We ran r²SCAN+rVV10 on CuLi2P (Cmcm, No. 63) and found that its theoretical density is 3.12 g/cm3, its decomposition energy (negative if stable) is 45 meV atom⁻¹ and its cohesive energy is 3.31 eV atom⁻¹.